Crystal	Space group	Case	Theory	Result
HfSiO4	I41/amd	Cu on Hf's site, charge -1, spin 1, about C2v symmetry, nucleus: Si with 4 O at 1.61 to 1.63 Å, 2.67 Å from the atom with the most spin	DD-PBE0 on HSE06 geometries	site spin magnetisation (Voronoi-cell integration) -0.003 electrons
a 4-atom Zn cluster on bare RuAl(110)	-	lowest heaped or upright form	PBEsol	minimum Zn-Zn interatomic distance in the cluster 2.53 angstrom; shortest distance to a surface Ru atom 2.43 angstrom; net Bader charge of the cluster 0.31 e; Hirshfeld-partitioned net spin moment on the supported cluster 0.0 μB; adhesion energy of the cluster to the support, without cluster relaxation energy (positive = attractive) 6.29 eV